DFT results

Q: What does r2SCAN+rVV10 with HSE06 band edges give for P-3m1 HfS2(0001) deposited on Fm-3m Rb2Se(111)?
A: The valence offset (film less substrate) is -1.41 eV and the conduction offset (film less substrate) is -2.19 eV.

Q: What does r2SCAN+rVV10 with HSE06 band edges give for P4/mmm K2PtCl4(100) deposited on I-42d CuInSe2(101)?
A: The valence offset (film less substrate) is 0.163 eV and the conduction offset (film less substrate) is 2.49 eV.